| crystal | case | method | remark | Arrhenius activation energy of the reaction from the adsorbed state (250 °C) [eV] | log10 of the rate constant of the reaction from the adsorbed state in s⁻¹ (250 °C) | log10 of the reaction probability per collision (250 °C) |
|---|---|---|---|---|---|---|
| bare copper(111) | reaction SiH3(NiPr2) → SiH2(NiPr2)* + H* (SiH3(NiPr2) = (diisopropylamino)silane) at a full inhibitor layer of butanethiol (bound by BuSH → C4H9S* + ½ H2; 6.1 per nm²), 1.48 nm² cell, gas at 10 Pa | transition-state theory on rev-vdW-DF2//r2SCAN+rVV10 | not checked against measurements; a surface atom is drawn up, over an unknown barrier; from a constrained structure, not a true saddle; with estimated vibrations | 3.35 | -19.9 | -35.3 |